Computed values

HSE06+D3(BJ) predicts that the W_Hf defect near the amorphous HfO2/1L WSe2 interface (site in the amorphous HfO2 film, 3.4 Å off interface 1, CN = 6 (O)) (remark: one site in one model; one charge is only metastable; the glass itself may hold the carrier; this method missed its lab check) has an E(-1/-2) − Ev, 1L-WSe2 of 2.61 eV, an EC − ε(-1/-2) for monolayer WSe2 of -0.86 eV, a -1/-2 trap level above the valence band edge of amorphous HfO2 of 4.96 eV and a depth of the (-1/-2) defect level below the conduction band edge of amorphous HfO2 of 0.60 eV.